Computed values

| formula | space group | case | functional | remark | smallest-magnitude principal value of the ¹¹B hyperfine tensor [MHz] | principal ¹¹B hyperfine coupling constant with the second-largest absolute value [MHz] | largest-magnitude principal value of the ¹¹B hyperfine tensor [MHz] | core-polarization correction to the ¹¹B Fermi-contact hyperfine coupling [MHz] |
|---|---|---|---|---|---|---|---|---|
| cubic boron nitride | #216 | manganese-for-boron substitution, charge +1, spin 1/2, about D2d symmetry, nucleus: B with 4 N at 1.54 to 1.57 Å, 2.61 Å from the atom with the most spin, mean of 4 alike | hybrid DFT (HSE06) | in a test radical the isotropic part was over 25% off the all-electron value | 11.0 | 11.5 | 17.4 | -1.02 |